First-principles data

When the reaction Cu(dmap)2* → Cu(CH3N(CH3)CH2CH(CH2)O)(dmap)* + H* on Al-terminated θ-CuAl2(001) precovered with 15.9 Al per nm² (1.83 nm² cell, dmap: 1-dimethylamino-2-propoxide) is calculated with harmonic transition-state theory on r2SCAN+rVV10//rev-vdW-DF2 (remark: the same calculation in rev-vdW-DF2 missed its lab check on clean surfaces' barriers; the surface itself rearranges; only an estimate, as no saddle converged; may be too fast, as any rise to the separated fragments isn't counted), the log10 of the reaction probability per incident gas molecule at 300 °C is 0.0.

We ran dielectric-dependent range-separated hybrid r2SCAN on CH on Se's site in free-standing monolayer 2H-MoSe2 and found that its most stable charge state for E<sub>F</sub> at midgap is -1 e, its highest stable charge state is 0.00 e and its lowest stable charge state is -1 e.

When the reaction Ta(N(CH3)2)* → Ta* + N(CH3)2* on Al-terminated Al3Ta(110) is calculated with harmonic transition-state theory on RPBE//rev-vdW-DF2 (remark: no saddle was found on the path), the log10 of the rate constant of the forward reaction in s⁻¹ at 200 °C is 1.3, the log10 of the rate constant of the forward reaction in s⁻¹ at 300 °C is 3.2, the log10 of the rate constant of the forward reaction in s⁻¹ at 400 °C is 4.6 and the log10 of the site-normalized backward rate constant in s⁻¹ at unit coverages, 300 °C is 10.9.

When the gas-phase reaction Ru(CO)4(NH3) → Ru(CO)4 + NH3 is calculated with a collision-limit estimate on PBE0-D3(BJ) (remark: not checked against measurements), the upper bound on log10(k∞/s⁻¹) at 200 °C is 7.6, the upper bound on log10(k∞/s⁻¹) at 300 °C is 9.4 and the upper bound on log10(k∞/s⁻¹) at 400 °C is 10.6.

When a single Cu adatom on Co(0001) with Ta in a quarter of its top layer is calculated with transition-state theory on RPBE (remark: not checked against measurements; the added element's arrangement is assumed), the per-path rate constant for hopping in the lowest-barrier direction at 25 °C is 690000 s⁻¹, the per-path rate constant for hopping in the lowest-barrier direction at 100 °C is 1.4e+07 s⁻¹, the per-path rate constant for hopping in the lowest-barrier direction at 250 °C is 4.1e+08 s⁻¹ and the per-path rate constant for hopping in the lowest-barrier direction at 400 °C is 2.7e+09 s⁻¹.

We ran r2SCAN+rVV10 on cation–anion codoped Pca2₁ HfO<sub>2</sub> (Al on 6.25% of cation sites, F on 3.12% of anion sites) (zero external stress, one Hf<sub>30</sub>Al<sub>2</sub>O<sub>62</sub>F<sub>2</sub> SQS supercell, one domain, index 1 for the long axis and 3 for the polar axis, pointing along P relative to fluorite) (remark: not checked against measurements) and found that its elastic constant C<sub>44</sub> is 74 GPa, its elastic constant C<sub>55</sub> is 75 GPa and its elastic constant C<sub>66</sub> is 122 GPa.

We ran B3LYP-D4/C-PCM on the first transition state in the aqueous cleavage of the Si-N bond of SiCl(OH)2-NHSiH3 (a cluster model of nitride with leftover Cl) by OH⁻ (3 further explicit waters, etchant at 1 mol/L, associative path; at this point: Si-O forms and H transfer) and found that its Si–N(leaving group) distance is 1.716 angstrom, its imaginary-mode frequency ν<sub>i</sub> (magnitude) is 147 1/cm, its Si-O distance (forming bond) is 2.580 angstrom and its attack angle relative to the bond to the leaving group is 83 °.

We ran HSE06 on r2SCAN geometries on a Zn atom (bonded to 4 O at 1.95 to 2.11 Å) in a-InZnO (In:Zn = 1:3) (pristine, quenched model 1) (remark: such values missed their lab check; a learned potential made the glass) and found that its zinc-67 quadrupolar coupling C_Q is 16.7 MHz.

We ran PBE0-D3(BJ) on the gas-phase reaction In(acac) → In + acac (acac: acetylacetonato) (remark: not checked against measurements; spin-orbit coupling is treated only roughly) and found that its DH_298 (bond dissociation enthalpy) is 366.9 kJ/mol and its ΔS of reaction at T = 298 K and p = 1 bar is 141 J/(mol K).

When a slab model of the orthorhombic Pca21 HfO<sub>2</sub> (100) surface (free-standing, 6 cation layers) (polar axis c, 1×2 cell, bare, doped with 1 Si for Hf per 51 Å² cell, dopants in the middle layers) is calculated with PBEsol on r2SCAN+rVV10 geometries (remark: not checked against measurements; includes the doped film's leaving its phase), the dissolution energy of SiO2 (α-cristobalite) with formation of monoclinic HfO<sub>2</sub> is 0.387 eV per Si and the unsigned change in vacuum-level step relative to the undoped film is 0.08 eV.

When palladium interstitial embedded in the layer of an unsupported 2H-WSe<sub>2</sub> monolayer is calculated with HSE06 (remark: the same atoms are lower as another defect; such sites, shapes and spins missed their lab check), the spin magnetic moment per supercell, charge state -2 is 0.0 μ_B, the minimum Pd–Se distance for defect charge -2 is 2.31 angstrom and the Bader partial charge on the Pd atom, cell charge -2 is -0.35 e.

We ran PBEsol on r2SCAN+rVV10 geometries on Sc_Al–Sc_Al pair at the 180° (21-30) domain wall in wurtzite AlN (kinked IDB*, kink spacing 2½ cells, migrating by kink motion, charge state 0, defect at fractional coordinates (0.333, 0.667, 0) and (-0.667, 0.667, 0) of the nonpolar parent cell, one defect per 82 Å² of wall) (remark: not checked against measurements) and found that its E<sub>a</sub> for domain-wall motion past the defect (overall, easy direction) is 1.052 eV, its largest overall uphill energy for the domain wall to get past the defect, harder of the two directions is 1.098 eV and its E<sub>b</sub> of the pristine domain wall (same wall area) is 0.940 eV.

When As on O's site in monoclinic ZrO2 [P21/c] (charge +2, spin 1/2, on the O site with 3 Zr at a mean 2.09 Å, about C1 symmetry, nucleus: Zr with 6 O at 2.03 to 2.34 Å and 1 As at 2.86 Å, 2.86 Å from the atom with the most spin) is calculated with r2SCAN on HSE06 geometries (remark: this charge is never the stable one), the e²qQ/h (⁹¹Zr) is -42.6 MHz and the site spin magnetisation (Voronoi-cell integration) is 0.099 electrons.

We ran harmonic transition-state theory on r2SCAN+rVV10//rev-vdW-DF2 on the surface reaction Mo(CO)₆(ads) → Mo(CO)₅(ads) + CO(ads) on NH-covered Mo(110) (4.6 NH per nm²) (1.75 nm² surface supercell) (remark: the same calculation in rev-vdW-DF2 missed its lab check on clean surfaces' barriers; no saddle, as the path falls straight to the products; may be too fast, as any rise to the separated fragments isn't counted) and found that its log10 of the rate constant of the forward reaction in s⁻¹ at 200 °C is 11.7, its log10 of the rate constant of the forward reaction in s⁻¹ at 300 °C is 12.0, its log10 of the rate constant of the forward reaction in s⁻¹ at 400 °C is 12.2 and its decadic logarithm of the reactive sticking coefficient at 300 °C in the absence of blocking by the layer is 0.0.

We ran HSE06 on an O vacancy (charge +1; the missing O was bonded to 1 In, 1 Ga and 1 Zn; nearest metals Ga at 1.5 Å, Zn at 2.0 Å, In at 2.4 Å, Zn at 3.0 Å and In at 3.6 Å) in reduced-density amorphous InGaZnO<sub>4</sub> (ρ = 5.24 g cm⁻³) (remark: not checked against measurements; a learned potential made the glass) and found that its energy above the average of the two neighbouring charge states (positive values indicate a form that is never stable) is 0.35 eV.

We ran HSE06 (partly with r2SCAN force constants) + T-matrix and Boltzmann transport on C<sub>O</sub> in monoclinic HfO<sub>2</sub> [P2<sub>1</sub>/c] (3-fold O site, q = +4, relaxed to an off-site C_i–V_O-like geometry, no phonon–carrier scattering, defect density 1e20 cm⁻³, BTE-RTA at 300 K) (remark: the same calculation in r2SCAN missed its lab check on dopants that give free carriers; the defect's scattering is probably a little low; the host's anharmonic force constants fit less well than usual) and found that its frequency up to which the spectral thermal conductivity integrates to 50% of κ<sub>lat</sub> is 2.0 THz and its phonon mean free path at 50% cumulative thermal conductivity is 32 nm.

When a single water molecule incorporated molecularly or as two hydroxyl groups in amorphous indium gallium zinc oxide (In:Ga:Zn = 1:1:4) (at a site beside a void where it rests at charge 0 as two hydroxyls, with O bonded to Zn at 2.11 Å, In at 2.26 Å, and O bonded to Zn at 1.97 Å, Zn at 2.08 Å, Zn at 2.18 Å) is calculated with r²SCAN (remark: a learned potential made the glass; not checked against measurements, and a related check on crystals missed; one site in one model; includes a lasting rearrangement of the glass), the energy change on splitting the molecule into two hydroxyl groups is -0.49 eV.

When interstitial As in Pb2ZrTiO6 [R3m] is calculated with r2SCAN with HSE06 band edges (remark: a lower state may be missing; an unsure finite-size correction), the zero-phonon energy for hole capture at a centre of charge +4 is 1.97 eV, the reorganisation energy λ for hole capture by a centre of charge +4 is 0.80 eV, the average phonon energy for hole capture in charge state +4 is 58 meV, the lower-bound Huang-Rhys factor for capture of a hole by the defect with charge +4 is 13.7, the classical barrier for nonradiative hole capture in charge state +4 is 0.43 eV and the PL FWHM (300 K, hole capture, initial charge +4) is 0.56 eV.

When the gas-phase reaction SnMe3(NiPr2) → SnHMe3 + iPrN=CMe2 is calculated with ωB97M-V//PBE0-D3(BJ) (remark: not checked against measurements), the ΔH<sub>rxn</sub> at 298 K is 64.4 kJ/mol, the free energy change ΔG for the reaction at 298 K, 1 bar is 9 kJ/mol, the free energy change ΔG for the reaction at 500 K, 1 bar is -30 kJ/mol and the free energy change ΔG for the reaction at 700 K, 1 bar is -68 kJ/mol.

We ran GGA-PBEsol on the band of the bend of OH bonded to Hf and Si (the lower in wavenumber of 2 such; one mode per cell) at the reacting site before the step Hf-O-H* + HfCl4 → Hf-O-HfCl3* + HCl (earlier: HfCl4 binds at O-H and loses Cl as HCl, then H2O replaces the grafted group's Cl with OH, releasing HCl (three times)) on (101)-oriented alpha-cristobalite SiO<sub>2</sub> with 4.9 Q3 Si-OH surface sites per nm² (cell covering 1.6 square nanometres) (remark: not checked against measurements; less sure, as it couples to atoms that were held; rough, from few k-points) and found that its integrated IR absorption intensity per cell, summed over both in-plane polarisations is 140 km/mol.

When an In atom (with a share of the trapped electrons; neighbours O at 2.09, 2.18, 2.19 and 2.43 Å; nearest metal Zn at 2.64 Å; 1.78 Å from the defect) at an O vacancy holding one H (charge -1; as H on metal; the missing O was bonded to 2 In, 1 Ga and 1 Zn; nearest metals Zn at 1.8 Å, In at 1.8 Å, Zn at 2.5 Å, In at 2.7 Å and In at 3.5 Å) in a-InGaZnO (In:Ga:Zn = 4:1:1) is calculated with LAK on r2SCAN geometries (remark: such values missed their lab check, which had only other elements; a learned potential made the glass; it may ionize in a larger cell; metals trap two of the electrons, and in HSE06 such forms are almost never as stable as charge +1), the ¹¹⁵In NMR quadrupolar coupling parameter C_Q is -268 MHz and the EFG asymmetry parameter η is 0.69.

When S-decorated O vacancy near the interface of amorphous Al<sub>2</sub>O<sub>3</sub> on amorphous InGaZnO<sub>4</sub> (d<sub>int</sub> = 1.5 Å (in a-InGaZnO<sub>4</sub>, from interface #1)) is calculated with HISS (remark: one site in one model; the carrier is trapped on other atoms nearby; not checked against measurements), the dissociation energy for release of a free S atom, defect charge q = +1 in both initial and final states is 3.32 eV, the dissociation energy for release of a free S atom, defect charge q = 0 in both initial and final states is 4.90 eV and the energy required to remove the S atom to a free atom, with the Fermi level at the CBM of amorphous InGaZnO<sub>4</sub> is 4.90 eV.

We ran RPBE on rescaled r2SCAN geometries on cleavage on the (01-12) plane of Bi [R-3m] (A7 structure, cut between atomic planes 3.07 Å apart) (remark: not checked against measurements) and found that its unrelaxed cleavage energy (total for both faces) is 0.667 J/m² and its maximum traction under rigid separation (estimated at the r2SCAN peak-traction opening) is 5.12 GPa.

We ran ωB97M-V//ωB97X-D3(BJ) on AlH(NCO)⁻(g) → Al(NCO)(g) + H⁻(g) (remark: not checked against measurements) and found that its ΔE of dissociation at 0 K is 2.34 eV.

When the C<sub>Si</sub>-O<sub>i</sub> associate in 4H-SiC (4H polytype, charge 0, C1 symmetry, local vibrational mode: the 2nd highest of 6) is calculated with PBEsol at r2SCAN's lattice (remark: may lie within the host's longitudinal optical band), the harmonic frequency is 994 1/cm.

When the gas-phase reaction SiH<sub>3</sub>N(CH<sub>3</sub>)<sub>2</sub> + CH<sub>3</sub>OH → SiH<sub>3</sub>OCH<sub>3</sub> + HN(CH<sub>3</sub>)<sub>2</sub> is calculated with ωB97M-V//ωB97X-D3(BJ), the Δ<sub>r</sub>H(298 K) is -40.8 kJ/mol, the molar Gibbs energy change on reaction at 100 °C and a pressure of 1 bar is -41.7 kJ/mol, the molar Gibbs energy change on reaction at 200 °C and a pressure of 1 bar is -41.7 kJ/mol, the molar Gibbs energy change on reaction at 300 °C and a pressure of 1 bar is -41.6 kJ/mol and the molar Gibbs energy change on reaction at 400 °C and a pressure of 1 bar is -41.5 kJ/mol.

We ran scalar-relativistic r2SCAN on the Cr + Ta system (two neutral atoms in free space) (lowest state found, E<sub>int</sub>/V<sub>nn</sub>, with V<sub>nn</sub> the nuclear repulsion energy) (remark: not checked against measurements) and found that its screening function at an interatomic distance of 0.7 Å is 0.0180, its screening function at an interatomic distance of 0.8 Å is 0.0115 and its screening function at an interatomic distance of 0.9 Å is 0.00735.

When fcc Cu is calculated with r2SCAN + Boltzmann transport with electron-phonon scattering, the electron-phonon resistivity ρ<sub>e</sub>-ph at T = 295 K is 1.66 μΩ-cm and the electron mean free path λ at 295 K, from the ρλ product and the phonon-limited resistivity is 39.5 nm.

We ran TASK on r2SCAN+rVV10 geometries on a slab of Pca2_1 ZrO<sub>2</sub>(111) in contact on both sides with the (111) surface of short-circuited tungsten electrodes (monodomain film of 6 cation layers, body-centered cubic tungsten strained to match it, abrupt interfaces, cubic fluorite as the nonpolar reference) (remark: not checked against measurements; the electrode is strained by up to 7.2%) and found that its out-of-plane electric field E<sub>film</sub> (negative if opposed to the polarization P) is 1.1 MV/cm.

When gaseous CF3I (name: trifluoroiodomethane) is calculated with PBE0-D3(BJ)//ωB97X-D3(BJ), the vertical ionisation energy (VIE) is 10.41 eV and the adiabatic ionization energy (AIE) is 10.10 eV.

When H_i in amorphous Ga<sub>2</sub>O<sub>3</sub> (Fermi level at the conduction band edge, relative to ½H<sub>2</sub>) is calculated with HISS (remark: a learned potential made the glass; the activation energy is too high, to judge by measurements), the SD over samples of E<sub>f</sub>,min + E<sub>m</sub>,LR, q = +1 is 0.12 eV.

We ran ωB97M-V without VV10//ωB97X-D3(BJ) on gaseous CoH(CO)2 (name: dicarbonylhydridocobalt) and found that its permanent dipole moment is 2.50 D.